{"formula": "FeMn2CoNi8", "sg": "P-31m", "xc": "PBEsol", "magnetization M [μ_B/atom]": 1.12}
{"formula": "HfZrTi2N4", "sg": "No. 123", "case": "Mo dopant on a Ti site, 1 out of 8", "xc": "HSE06", "remark": "doubtful", "ΔE_sub [eV]": 2.96}
{"formula": "Ba2Ir3AgSn4", "sg": "C222", "case": "Al substituting for Sn (site 1 of 3), 1 in 12", "xc": "r²SCAN+SOC", "remark": "doubtful: it includes the strain energy of another functional's geometry", "ΔE_sub [eV]": -0.08}
{"formula": "Ta5Cr", "sg": "No. 65", "case": "(100) surface, thickness t = 9.2 Å", "xc": "BEEF-vdW", "DOS near E_F (about ±0.2 eV) [states/eV per atom]": 1.204}
{"formula": "Ca2VMnO7", "sg": "No. 8", "case": "neutral O monovacancy (site 3 of 5), 33-atom simulation cell", "xc": "HSE06", "calculated widest DOS gap near the Fermi level E_F [eV]": 2.986, "calculated ε(lowest unoccupied) − ε(highest occupied) [eV]": 2.986, "total spin moment per cell [μ_B]": 8, "maximum site-projected spin moment [μ_B]": 2.471}
{"formula": "SrCuAs", "sg": "No. 187", "xc": "r2SCAN", "a-axis lattice constant [angstrom]": 4.208, "cell parameter along the c axis [angstrom]": 4.389, "theoretical density [g/cm³]": 5.576, "avg. NN distance r_NN [angstrom]": 2.711, "smallest interatomic separation [angstrom]": 2.430}
{"formula": "Ti2Nb3N5", "sg": "No. 139", "xc": "r2SCAN", "E_f [eV atom⁻¹]": -1.46}
{"formula": "purple plague (gold dialuminide)", "sg": "No. 225", "case": "Zr dopant on an Al site, 1 out of 32", "xc": "HSE06", "remark": "doubtful", "ΔE_sub [eV]": 0.42}
{"formula": "MoPb3O8", "sg": "No. 71", "xc": "PBEsol+DMFT", "max. long-lived d moment (PM state) [μ_B]": 0.101, "largest equal-time local magnetic moment of any d shell [μ_B]": 1.570, "mass enhancement m*/m": 1.044}
{"formula": "Rb2LiInF6", "sg": "No. 225", "case": "Ca dopant on a Rb site, 1 out of 8", "xc": "r2SCAN", "change in cell volume per atom [%]": 2.301}
{"formula": "MgNiSi", "sg": "P4/nmm", "case": "neutral Si-on-Mg antisite, 48-atom cell, from the pure elements", "xc": "r2SCAN", "remark": "doubtful", "formation energy [eV]": 1.06}
{"formula": "beta-mercury tetraborate", "case": "Al dopant on a Hg site, 1 out of 4", "xc": "r2SCAN", "calculated widest DOS gap near the Fermi level E_F [eV]": 2.454, "calculated ε(lowest unoccupied) − ε(highest occupied) [eV]": 0.000}
{"formula": "La2Pd6Sn", "sg": "P-3m1", "case": "(10-11) surface, 7.7 Å film", "xc": "rev-vdW-DF2", "DOS near E_F (about ±0.2 eV) [states/eV per atom]": 0.499}
{"formula": "iron(III) arsenate", "sg": "No. 2", "case": "Co dopant on a Fe site, 1 out of 10", "xc": "PBEsol", "ΔE_sub [eV]": 1.42}
{"formula": "BaMgAuGa2", "sg": "Imm2", "case": "(100) surface, 4.5 Å film", "xc": "PBEsol", "DOS near E_F (about ±0.2 eV) [states/eV per atom]": 0.508}
{"formula": "Zr5Si4", "sg": "No. 193", "case": "neutral Si monovacancy (8-fold site), Si-rich case, periodic cell with 36 atoms", "xc": "MACE-MPA-0 (machine-learned potential)", "formation energy [eV]": 0.93}